DFT results

[PBEsol] FeIr3Sn4 (R3), +2.4% (0001) biaxial strain, out-of-plane dimension fixed (remark: not the ground state): DOS at EF = 0.709 states/eV per atom, spin polarization P close to the Fermi level = -60.24 %, largest local magnetic moment (spin contribution) = 1.942 μ_B, ΔE vs. the undeformed cell = 19.41 meV per atom, direction-averaged in-plane stress σip (positive for tension) = 6.904 GPa